First-principles data

sodium aluminum selenide NaAlSe2 [I-42d]
functional: MVS
electron effective mass: 0.27 m_e

Au-Ag-Cu-In compound Au2AgCuIn [R3m], (11-20) facet, 5.9 Å film
functional: DFT-PBEsol
remark: doubtful
density of states within about 0.2 eV of the Fermi level: 0.374 states/eV per atom

Mg-Bi compound Mg15Bi [P-6m2]
functional: mBEEF
density of states within about 0.4 eV of the Fermi level: 0.402 states/eV per atom

calcium cobalt copper oxide Ca2Co2CuO5 [Amm2]
functional: DFT-PBEsol
remark: doubtful
volume: 11.3 Å³/atom

strontium rhodium germanide Sr2Rh5Ge4 [Fmmm]
functional: r²SCAN+SOC
density of states within about 0.4 eV of the Fermi level: 0.380 states/eV per atom

scandium germanide ScGe [C2/c], Sn on the Ge site, 1 in 14
functional: DFT-HSE06
density of states within about 0.4 eV of the Fermi level: 0.394 states/eV per atom

Pt-Au compound Pt3Au [Pmmm], (110) facet, 9.1 Å film
functional: WC
density of states within about 0.2 eV of the Fermi level: 1.516 states/eV per atom

SnGe3Si [Cm], Al substituting for Ge (site 4 of 6), 1 in 18
functional: DFT-r2SCAN
lattice constant a: 13.63 Å
lattice constant b: 4.091 Å
lattice constant c: 10.06 Å
mean distance from the doped site to its 4 nearest neighbours: 2.481 Å
change in volume per atom: 0.197 %

lanthanum copper oxide LaCuO3 [R-3c], Ra on the La site, 25% Ra
functional: DFT-r2SCAN
density of states within about 0.4 eV of the Fermi level: 0.276 states/eV per atom

sodium thallium indium sulfide Na2TlInS4 [P2/m], neutral Na vacancy defect (site 2 of 2), 32-atom cell, from the pure elements
functional: DFT (LDA)
remark: doubtful: it includes the strain energy of another functional's geometry
formation energy: 3.27 eV

delafossite KCeS2, La on the Ce site, 1 in 7
functional: DFT-PBEsol
net spin moment of the cell: 6 μB
largest spin moment on one atom: 0.901 μB

ZrTiIr2Co2Zn2 [P-4m2], neutral Ti antisite on the Ir site, 32-atom cell
functional: DFT-PBEsol
density of states within about 0.4 eV of the Fermi level: 0.501 states/eV per atom
spin polarisation near the Fermi level: 7.59 %
net spin moment of the cell: 0.972 μB
largest spin moment on one atom: 0.465 μB